DFT results

(110) PtCuAl₄ surface in Cmme, 4.5 Å film
functional: DFT-PBE
workfunction: 4.37 eV

(010) Sn₂STe surface in Cm, 8.5 Å film
functional: DFT-PBEsol
E_vac − E_CBM: 3.89 eV

Na4SSe in P4/mmm, (101) surface, 7.7 Å film
functional: LAK
E_vac − E_CBM: 1.48 eV

TiW₂TaSi₄ in Pmm2
functional: DFT-PBE
enthalpy of formation: -0.22 eV/atom